Calculated properties

Bis(ethylbenzene)molybdenum adsorbed on a full inhibitor layer of (dimethylamino)trimethylsilane (bound by SiMe3(NMe2) → SiC5H14N* + ½ H2; 2.0 per nm²) on bare W(110) (1.48 nm² cell) was studied in rev-vdW-DF2//r²SCAN+rVV10 (remark: not checked against measurements; a structure isn't fully relaxed), where its molecular adsorption energy (negative if bound) equals -0.68 eV.